Calculated properties

BaZnSn2Se6 (C2/c) was studied in r2SCAN+rVV10, where its ⟨q_Bader⟩(Ba) equals 1.50 e, its ⟨q_Bader⟩(Zn) equals 0.83 e, its ⟨q_Bader⟩(Sn) equals 1.27 e and its ⟨q_Bader⟩(Se) equals -0.81 e.
Within r2SCAN+U, Rb2NaU2O7 (rubidium sodium uranium oxide) (Cmcm, #63) is found to have a ⟨q_Bader⟩(Rb) of 0.85 e, a ⟨q_Bader⟩(Na) of 0.91 e, a ⟨q_Bader⟩(U) of 2.91 e and a ⟨q_Bader⟩(O) of -1.21 e.
Within r2SCAN+rVV10, C18H13AuFP (P-1) is found to have a ⟨q_Bader⟩(Au) of 0.01 e, a ⟨q_Bader⟩(C) of -0.12 e, a ⟨q_Bader⟩(P) of 1.96 e, a ⟨q_Bader⟩(H) of 0.07 e and a ⟨q_Bader⟩(F) of -0.70 e.
Within r2SCAN+rVV10, Sr2Eu2SbAsO (I4mm) is found to have a ⟨q_Bader⟩(Sr) of 1.42 e, a ⟨q_Bader⟩(Eu) of 1.31 e, a ⟨q_Bader⟩(Sb) of -2.00 e, a ⟨q_Bader⟩(As) of -1.99 e and a ⟨q_Bader⟩(O) of -1.47 e.